DFT results

formula, case, functional, remark, result
Ru(dmbd)(CO)3 adsorbed on Ru(0001) precovered with 0.6 dmbd per nm², "1.59 nm² cell, dmbd: 2,3-dimethylbutadiene", r2SCAN+rVV10//rev-vdW-DF2, the same calculation in rev-vdW-DF2 missed its lab check on clean surfaces; a ligand is bound by another atom than usual; an adsorbed state may be short-lived, change in adsorption energy relative to the clean surface (positive = weaker binding) 0.07 eV
gaseous CN, name: cyano radical, binary-encounter-Bethe (BEB) theory on Hartree-Fock orbitals with an ωB97M-V threshold, not checked against measurements, Maxwellian EII rate coefficient at kT_e = 2 eV 1.5e-17 m³/s; Maxwellian EII rate coefficient at kT_e = 3 eV 2.3e-16 m³/s; Maxwellian EII rate coefficient at kT_e = 5 eV 2.3e-15 m³/s; Maxwellian EII rate coefficient at kT_e = 10 eV 1.6e-14 m³/s